DFT results

| Crystal | Space group | Case | Functional | Calculated band gap [eV] |
|---|---|---|---|---|
| AuCsMgTe2 | Cmme, orthorhombic | - | r²SCAN | 2.49 |
| CaLi2Na2P2 | R-3m, rhombohedral | -1.6% uniaxial strain parallel to [1-100] | RS-DDH | 2.00 |
| AuMgTa2 | P4/mmm, tetragonal | in the Ta2AuAl lattice | HSE06 | 0.00 |
| As4SiSnZn2 | I-42m, tetragonal | +1.6% (001) biaxial strain | HSE06 | 0.63 |